1. (101)-oriented alpha-cristobalite SiO2 with 4.9 Q3 Si-OH surface sites per nm², band of the free O-H stretch of hydrogen-bonded OH2 bonded to Mg (one mode per cell) at the reacting site before the step Mg-O-H* + Hf(NMe2)4 → Mg-O-Hf(NMe2)3* + HNMe2 (earlier: MgCp2 binds at O-H and loses Cp as CpH, then H2O replaces the grafted group's Cp with OH, releasing CpH), in-plane cell area of 1.6 nm²: r²SCAN+rVV10 (remark: not checked against measurements; other bonds also changed, which the equation doesn't show) infrared intensity (per cell, field normal to the surface) 36 km/mol